{"formula": "selenium vacancy with an added fluorine atom near the interface of amorphous Al2O3 on monolayer WSe2", "case": "z = 1.6 Å into the WSe2 monolayer, with z = 0 at interface 1", "xc": "r²SCAN+rVV10", "remark": "one site in one model; one charge is only metastable; includes a wider rearrangement of the stack; the same calculation in HSE06 missed its lab check", "CTL (0/-1) referenced to the VBM of single-layer WSe2 [eV]": -0.46}